First-principles data

Task: estimate the PBEsol result for the band of the symmetric In-C stretch of CH3 bonded to In (one mode per cell) at the reacting site after the step Hf-O-H* + InMe3 → Hf-O-InMe2* + CH4 (earlier: HfCl4 binds at O-H and loses Cl as HCl, then H2O replaces the grafted group's Cl with OH, releasing HCl (three times)) on alpha-cristobalite SiO2 (101) surface carrying 4.9 × 10¹⁴ single silanols/cm² (lateral cell size 1.6 nm²) (remark: not checked against measurements; noisy force constants; the product may have lower forms; rough, from few k-points).
Answer: in-plane IR intensity per cell (x + y) 18 km/mol

Task: estimate the rev-vdW-DF2 result for the band of the symmetric C-H stretch of CH2 bonded to two C (one mode per cell) at the reacting site after the step N-H* + Ru(EtCp)(dmpd) → N-Ru(EtCp)* + Hdmpd (dmpd = 2,4-dimethylpentadienyl) on β-Si3N4(0001) with 6.0 NH2/nm² and 6.0 NH/nm² (lateral cell size 1.5 nm²) (remark: not checked against measurements; the product may have lower forms).
Answer: infrared intensity I_⊥ (per cell, field perpendicular to the surface plane) 19 km/mol

Task: estimate the rev-vdW-DF2 result for the band of the bend of SiH bonded to three Si (4 modes per cell) at the reacting site after the step SiHCl3(g) → SiHCl2* + Cl* (at two neighbouring top atoms (bare Si and bare Si)) on otherwise H-covered Si(111) (1.2 nm² cell) (remark: not checked against measurements; the product may have lower forms).
Answer: infrared intensity I_⊥ (per cell, field perpendicular to the surface plane) 0.1 km/mol